formula; system; method; remark; log10 of an upper bound on the high-pressure rate constant in s⁻¹ at 200 °C; log10 of an upper bound on the high-pressure rate constant in s⁻¹ at 300 °C; log10 of an upper bound on the high-pressure rate constant in s⁻¹ at 400 °C
the gas-phase reaction ZnCl2(NCMe) → ZnCl2 + MeCN; NCMe: acetonitrile; a collision-limit estimate on r2SCAN-D4//PBE0-D3(BJ); not checked against measurements; 8.7; 10.0; 10.8